compound & symmetry & system & theory & largest lasting magnetic moment of any d shell in the paramagnetic regime [Bohr magnetons] & max. d-shell μ$_{inst}$ [Bohr magnetons] \\
\hline
orthorhombic Ca1 O3 Ru1 & No. 62 & (001)-oriented surface, 5.3 Å film & PBEsol+DMFT & 1.491 & 2.034 \\